According to MACE-MPA-0 (machine-learned potential), Hf_Ti (12-fold site) in Ti6Ga2P (P-62m) (1 in 18) has an energy of substitution of 0.36 eV.
At the HSE06 hybrid DFT level, P_N (site 1 of 4) in InAl2N2As (Cm) (1 in 12) shows an energy of substitution of 0.29 eV.